Computed values

With r2SCAN meta-GGA, we obtain for RuPd2NiGe2 (space group P-4m2) (ε_biax = -0.5% in the (001) plane) a D(E) averaged from about 0.2 eV below to about 0.2 eV above E_F of 0.706 states/eV per atom, a total energy per atom referenced to zero strain of 0.440 meV/atom and an average in-plane stress (σ_xx + σ_yy)/2 (tensile > 0) of -0.905 GPa.
With LAK, we obtain for ordered Ga0.75Al0.25Sb0.75As0.25 (space group R3m) (remark: doubtful) a D(E) averaged from about 0.2 eV below to about 0.2 eV above E_F of 0.009 states/eV per atom.
Calculations on an ultrathin sheet of ReSTe with GGA-PBE yield a D(E) averaged from about 0.2 eV below to about 0.2 eV above E_F of 0.870 states/eV per atom and a mean in-plane stiffness (2D Young's modulus) of 78.56 N/m.
Calculations on ScCd2SbO6 (space group Fm-3m) with GGA-PBEsol (remark: doubtful) yield a D(E) averaged from about 0.2 eV below to about 0.2 eV above E_F of 0.035 states/eV per atom.